Computed values

r²SCAN on HSE06 geometries run on β-Si₃N₄ (No. 176), complex of Al substituting for Si and a N vacancy (AlSi–VN), charge +1, spin 1/2, on the N site with 3 Si at a mean 1.73 Å, about Cs symmetry, nucleus: N with 3 Si at 1.69 to 1.76 Å, 1.69 Å from the atom with the most spin, mean of 2 alike, the lower in isotropic coupling's size of 2 such (remark: this charge is never the stable one; in a test radical the isotropic part was over 25% off the all-electron value) finished: isotropic ¹⁴N hyperfine coupling a = 6.27 MHz, axial ¹⁴N hyperfine coupling b (A∥ = a + 2b) = 1.51 MHz
DD-PBE0 on HSE06 geometries run on N2 O1 Si2 (No. 36), complex of B substituting for Si and a H interstitial (B_Si–Hᵢ), charge +1, spin 1/2, about C1 symmetry, nucleus: N with 1 B at 1.52 Å and 2 Si at 1.73 to 1.74 Å, 2.57 Å from the atom with the most spin finished: isotropic ¹⁴N hyperfine coupling a = 3.32 MHz, axial ¹⁴N hyperfine coupling b (A∥ = a + 2b) = 3.22 MHz, quadrupole coupling eQVzz/h of ¹⁴N = -2.24 MHz, net spin on the atom (in its Voronoi cell) = 0.057 electrons
DD-PBE0 on HSE06 geometries run on aluminum nitride (AlN), Al-on-N antisite (AlN), charge +3, spin 1/2, about C1 symmetry, nucleus: N with 4 Al at 1.81 to 1.89 Å, 3.07 Å from the atom with the most spin (remark: this charge is never the stable one) finished: isotropic ¹⁴N hyperfine coupling a = 16.3 MHz, axial ¹⁴N hyperfine coupling b (A∥ = a + 2b) = 3.14 MHz, quadrupole coupling eQVzz/h of ¹⁴N = 0.52 MHz, net spin on the atom (in its Voronoi cell) = 0.065 electrons
r²SCAN on HSE06 geometries run on gallium nitride (GaN), complex of a Ga vacancy and a F interstitial (V_Ga–Fᵢ), charge -1, spin 1/2, about C1 symmetry, nucleus: N with 4 Ga at 1.94 to 1.96 Å, 2.92 Å from the atom with the most spin (remark: in a test radical the isotropic part was over 25% off the all-electron value) finished: isotropic ¹⁴N hyperfine coupling a = 6.06 MHz, axial ¹⁴N hyperfine coupling b (A∥ = a + 2b) = 2.21 MHz